## (CH3)3CN loss from MoO((CH3)3CN)* to give MoO* + (CH3)3CN* on molybdenum (110)
harmonic transition-state theory on RPBE//rev-vdW-DF2 results
remark: a ligand is bound by another atom than usual; no saddle, and the path may rise further
log₁₀ of the forward rate constant kf (s⁻¹) at 200 °C: 9.4
log₁₀ of the forward rate constant kf (s⁻¹) at 300 °C: 10.0
log₁₀ of the forward rate constant kf (s⁻¹) at 400 °C: 10.4

## (0001) surface of β-Si3N4 bearing 6.0 NH2 and 6.0 NH per square nanometer, band of the bend of NH bonded to two Si (mixed with the Si-N stretch of NH2 bonded to Si; the 3rd highest in wavenumber of 3 such; one mode per cell) at the reacting site after the step N-H* + SiMe2(NMe2)2 → N-SiMe2(NMe2)* + HNMe2, 1.5 nm² supercell
PBEsol results
remark: not checked against measurements; the product may have lower forms; rough, from few k-points
IIR per cell (in-plane, x + y): 75 km/mol

## titanium disilicide (Fddd), unsupported nanowire of diameter 0.79 nm with its axis along [001], made, a < b < c setting, 30 atoms per wire unit cell, composition Ti10Si20, T = 300 K, transport along the wire axis
PBEsol on rescaled r²SCAN geometries results
remark: not checked against measurements; partly reconstructed from the ideal cut; gapped, so only thermal carriers conduct and the value is very unsure
ballistic conductance: 0.263 G₀
specific ballistic conductance Gb/A: 0.0417 ×10¹⁵ S/m²
ballistic conductance per area normalized to the bulk value: 0.0774
CRTA conductivity divided by the bulk value at identical τ: 0.0140

## AlN(10-10), with one OH on each top Al and one H on each top N, etch step *Al + *OH + HBr(g) → *Al-Br + H2O(g) (HBr turning OH into H2O), 0.93 nm² cell
HSE06-D3(BJ)//r²SCAN+rVV10 results
remark: not checked against measurements; a barrierless path may exist; a higher saddle may lie on the way; the saddle covers only a later part of the step; the saddle covers only part of the step; the surface is metastable, as it has a lower form
reverse activation energy relative to the adsorbed products: 0.65 eV

## silicon (Fd-3m), pure shear stress on the (001) plane in the [100] direction
r2SCAN results
τ_true at shear strain γ = 1.4%: 1.15 GPa
τ_true at shear strain γ = 3.5%: 2.88 GPa
τ_true at shear strain γ = 7%: 5.74 GPa
τ_true at shear strain γ = 10.5%: 8.35 GPa
τ_true at shear strain γ = 14%: 10.5 GPa
τ_true at shear strain γ = 17.5%: 12.4 GPa

## H2Se adsorbed on TiN(111), with a full layer of NH in the places of the next N, coverage 1.08 per nm², intact
rev-vdW-DF2 results
remark: not checked against measurements; an idealized termination
adsorption energy, negative when adsorption is favourable: -0.22 eV

## low-density a-InGaZnO4 (ρ = 5.24 g/cm³), O atom (neighbours Ga at 1.85 Å (which has 4 O), Zn at 1.93 Å (4 O), In at 2.17 Å (6 O); 3.27 Å from the defect) at an O vacancy (charge 0; the missing O was bonded to 1 Ga and 2 Zn; nearest metals Ga at 1.6 Å, Zn at 1.7 Å, Zn at 2.1 Å, Zn at 2.9 Å and Ga at 3.0 Å)
r²SCAN ΔSCF results
remark: not checked against measurements; a learned potential made the glass; includes a lasting rearrangement of the glass
O 1s chemical shift in binding energy, referenced to the average of all O sites in the defect-free film: -0.05 eV

## Cl_Co defect 0.2 Å beneath the Al/Co-terminated (110) surface of CoAl, Cl shifts off the site during geometry optimization
r²SCAN+rVV10 on rescaled rev-vdW-DF2 geometries results
remark: the same calculation in rev-vdW-DF2 missed its lab check on pure metals; the slab may have a lower magnetic state
substitution energy with Cl referenced to HCl(g) − ½ H2(g) and Co to ferromagnetic bulk Co: -1.20 eV
segregation energy relative to the equivalent site 4.1 Å below the surface (negative if this site is favored): -6.70 eV

## gas-phase dissociation SiMe2(tBu) → SiMe(tBu) + CH3
r²SCAN-D4//ωB97X-D3(BJ) results
remark: not checked against measurements
ΔE_diss(0 K): 2.84 eV

## clean (0001) facet of Ru, tricarbonyl(1,3-cyclohexadiene)ruthenium adsorbed on a full inhibitor layer of butanethiol (bound by BuSH → C4H9S* + ½ H2; 5.7 per nm²), less one molecule per cell,, 1.57 nm² surface unit cell, gas-phase pressure of 10 Pa
transition-state theory on rev-vdW-DF2//r²SCAN+rVV10 results
remark: not checked against measurements; with estimated vibrations
log₁₀ of the equilibrium fractional surface coverage of the undissociated molecule at 250 °C, reactions excluded: -11.2

## Si-Si bond oxidation by H2O2 in water (silicon cluster model SiH2(OH)-Si(SiH3)3), stepwise oxidative pathway, 1 M etchant, 3 added explicit waters
ωB97M-V/SMD//B3LYP-D4 results
remark: this method missed its lab check; a structure keeps a stray imaginary mode
free-energy difference at 25 °C (first intermediate, an adduct, minus separated reactants): 70.8 kJ/mol

## β-Ga2O3 (C2/m), Te on O's site, on the O site with 3 Ga neighbours at a mean 1.91 Å, net spin 0 μB at charge +6 and 1 μB at charge +5, in a metastable form at charge +6
DD-r²SCAN results
remark: it has rearranged away from the named sites; the same atoms are lower as another defect; one charge is never the lowest (negative U); an unsure charge correction
mass-weighted lattice relaxation ΔQ between the +6 and +5 charge states: 3.91 amu^½ Å
largest shift in atomic position between the relaxed +6 and +5 charge states: 0.48 Å

## gas-phase reaction LaEt3 + H2O → LaEt2(OH) + C2H6
r²SCAN-D4//PBE0-D3(BJ) results
remark: not checked against measurements
heat of reaction at 298 K (ΔH, negative if exothermic): -188.6 kJ/mol

## OH-terminated α-cristobalite SiO2(101) bearing 4.9 single Si–OH groups per square nanometer, surface Si atom (bonded to 4 O; 2.3 Å below the surface's top heavy atom; one of 4 alike)
PBEsol ΔSCF on r²SCAN+rVV10 geometries results
remark: its lab check passed, but had no case like this
vacuum-referenced Si 2p3/2 core-level binding energy calibrated against one experimental peak: 108.49 eV
ΔEB(Si 2p3/2) relative to the substrate line: 0.09 eV

## a-Al2O3 (7.2 OH/nm²), reaction [C2H5O]* + MoO2Cl2 → Cl* + [C2H5O]MoO2Cl at a full inhibitor layer of ethanol (bound by EtOH + OH* → C2H5O* + H2O; 5.4 per nm²), 1.11 nm² surface unit cell
r²SCAN+rVV10 results
remark: not checked against measurements; one patch of a glass that a learned potential made; the separated products may be too high; the slab has a lower form
ΔE, separated reactants → separated products: -0.08 eV

## monoclinic HfO2(010) between W(110) electrodes with 5.6 more O per nm², W atom (bonded to 1 O at 2.05 Å and 10 W at 2.64 to 3.14 Å; in the electrode's outer plane) in a stack
r²SCAN ΔSCF results
remark: atoms' shifts narrowly missed their lab check; one small model of the interface
Fermi-level-referenced W 4f7/2 binding energy (calibrated with one measured line): 30.95 eV
W 4f BE shift vs. the electrode-interior average: -0.15 eV

## HfZrO4 (Pc), Ga on Hf's site, net spin 1 μB at charge 0 and 0 μB at charge -1
r2SCAN results
remark: the same atoms are lower as another defect; this method missed its lab check
ε(0/-1) − Ev: 0.23 eV
Ec − ε(0/-1): 4.24 eV

## gas-phase dissociation Hdmamp → (CH3)2NCHC(CH3)2OH + H, parent molecule: 1-dimethylamino-2-methyl-2-propanol
r²SCAN-D4//ωB97X-D3(BJ) results
remark: not checked against measurements
ΔE_diss(0 K): 3.68 eV

## P_S in free-standing monolayer 1T-HfS2
rev-vdW-DF2 results
remark: a carrier spreads over the cell; not checked against measurements
formation energy when neutral (from black P and α-S): 2.88 eV

## 4H-SiC (P63mc), Nb on Si's site, 4H polytype, quasi-cubic (k) Si site, charge +1, no free-carrier scattering, 1e20 defects/cm³, averaged over directions
r²SCAN + T-matrix and Boltzmann transport results
remark: this method missed its lab check on dopants that give free carriers; the defect's scattering is probably a little low
lattice thermal conductivity reduction at 300 K: 60 %
defect contribution to the thermal resistivity at 300 K: 3.5 m K/kW

## bare W(110), Mo(CO)6 adsorbed on a full inhibitor layer of ethanethiol (bound by EtSH → C2H5S* + ½ H2; 6.1 per nm²), less one molecule per cell,, 1.48 nm² cell
transition-state theory on r²SCAN+rVV10 results
remark: not checked against measurements; with estimated vibrations
Ea(molecular desorption, 250 °C) in the Arrhenius rate law: 0.37 eV
log10 of the desorption prefactor of the molecularly adsorbed species in s⁻¹ at 250 °C: 16.4
log10(k_des/s⁻¹) for molecular desorption at 150 °C: 12.0
log10(k_des/s⁻¹) for molecular desorption at 250 °C: 12.8

## a-HfO2 (6.7 OH/nm²), reaction [CH3O3S]* + HfCl4 → Cl* + [CH3O3S]HfCl3* at a full inhibitor layer of methanesulfonic acid (bound by MeSO3H + OH* → CH3SO3* + H2O; 4.2 per nm²), less one molecule per cell,, 1.19 nm² surface unit cell, gas-phase pressure of 10 Pa
transition-state theory on HSE06-D3(BJ)//r²SCAN+rVV10 results
remark: not checked against measurements; one patch of a glass that a learned potential made; other bonds change too; the product can fall back, so it assumes a further step that takes 1 s; the reference layer relaxed to a lower form; with estimated vibrations
log₁₀ of the net reaction rate per surface site (s⁻¹) at 150 °C, side reactions ignored: -5.6
log₁₀ of the net reaction rate per surface site (s⁻¹) at 250 °C, side reactions ignored: -5.5
log₁₀ of the net reaction rate per surface site (s⁻¹) at 350 °C, side reactions ignored: -6.7

## B-tantala, Si substituting for O, Wyckoff 4e, CN = 2 (Ta), ⟨d⟩ = 1.91 Å, best-case growth for incorporation, μ − μ(element) = -0.85 eV for Si and -4.1 eV for O
r²SCAN with HSE06 band edges results
remark: a lower state may be missing; an unsure finite-size correction; not checked against measurements
formation energy at the VBM for charge state +6: -18.95 eV
energy of defect formation with the Fermi level at the gap centre: -4.73 eV

## hawleyite (cadmium sulphide), Cu substituting for Cd
DD-RSH-CAM results
nearest-neighbour Cu–S distance, charge state 0: 2.37 Å
off-center displacement of Cu (charge state 0): 0.05 Å
nearest-neighbour Cu–S distance, charge state -1: 2.38 Å
off-center displacement of Cu (charge state -1): 0.01 Å

## a-Ru80B20, melt-quenched, static structure
PBEsol + Kubo-Greenwood results
remark: the same calculation in r2SCAN missed its lab check on glasses; a learned potential made the glass
residual resistivity ρ0: 101 micro-ohm cm

## gas-phase reaction YCl3(PMe3) → YCl3 + PMe3
ωB97M(2)//PBE0-D3(BJ) results
remark: not checked against measurements
bond dissociation enthalpy at 298 K: 140.2 kJ/mol

## monoclinic zirconium dioxide, Ni interstitial, using elemental reference phases for the atomic chemical potentials
rev-vdW-DF2 with HSE06 band edges results
remark: a lower state may be missing; not checked against measurements
energy of defect formation with the Fermi level at the gap centre: 1.69 eV
stable charge state q at midgap EF: 2 e

## isolated system of one neutral fluorine atom and one neutral barium atom, lowest state found, head-on (180° c.m. scattering), c.m. energies
scalar-relativistic MP2 results
remark: not checked against measurements
r_min(E = 1 eV): 1.526 Å
r_min(E = 3 eV): 1.473 Å
r_min(E = 10 eV): 1.346 Å
r_min(E = 30 eV): 1.166 Å
r_min(E = 100 eV): 0.943 Å
r_min(E = 300 eV): 0.728 Å

## Si–Si cleavage through HF-assisted water attack on Si(SiH3)(OH)2-SiH3 (a molecular model of silicon) in aqueous solution, extra explicit H2O: 3, etchant: 1 mol/L, pathway: direct, no adduct
ωB97M-V/SMD//B3LYP-D4 results
remark: this method missed its lab check
G(reactant complex) − G(separated reactants) at 25 °C: 25.2 kJ/mol
ΔG‡ relative to separated reactants at 25 °C (TS1: Si–O forming, Si–Si breaking, H transfer): 99.2 kJ/mol
Gibbs free energy of the intermediate (bond cleaved, new group on the central atom) relative to the separated reactants at 25 °C: 93.9 kJ/mol
Gibbs energy ΔG at 25 °C of transition state 2 (2 hydrogen transfers) referenced to infinitely separated reactants: 95.0 kJ/mol
product-complex free energy at 25 °C, referenced to the free reactants: -88.5 kJ/mol

## Cu(111) surface carrying 1.5 adsorbed fluorine atoms per nm², with no termination before adsorption, surface unit cell of 0.66 nm²
r²SCAN+rVV10 results
number of severed backbonds in the slab cell: 0.0

## formation of the O⁺ fragment ion from gaseous PO2⁺ by neutral loss of PO
ωB97M-V//ωB97X-D3(BJ) results
remark: not checked against measurements
reaction energy for dissociation at 0 K: 8.10 eV

## freestanding GaN thin film with (110) surfaces and 5 cation layers derived from the Fm-3m rocksalt structure, clean slab
r²SCAN+rVV10 results
remark: not checked against measurements; it may have no barrier to the lower form; only metastable
d_1,2 (cation layers numbered from the surface, mean of both surfaces): 1.336 Å
d_2,3 (cation layers numbered from the surface, mean of both surfaces): 1.569 Å